DFT results

We ran LDA on monoclinic Br₂Cl₃F₃ [Cm, #8] (-3.6% [010] uniaxial strain) (remark: doubtful: it relaxed to a cell whose proportions differ from the given one's by over 8%) and found that its volume is 18.2 A^3/atom.

When orthorhombic SnPbO₂ [Cmc2₁, #36] is calculated with PBE+rVV10L, the hole effective mass (harmonic mean over directions) is 1.552 m₀.